Calculated properties

Compound & System & Method & Remark & Quadrupole coupling C_Q of ¹⁷O [MHz] & Field-gradient asymmetry η \\
\hline
amorphous InGaZnO4 (cooled at 3 K/ps) & O atom (bonded to 3 Ga; 2.52 Å from the defect) at an O vacancy holding one H (charge +1; as H on metal; the missing O was bonded to 2 Ga and 1 Zn; nearest metals Ga at 1.8 Å, Ga at 2.0 Å, Zn at 2.7 Å, Zn at 2.9 Å and Zn at 3.2 Å) & DFT-r2SCAN & such values missed their lab check; a learned potential made the glass & 4.94 & 0.47 \\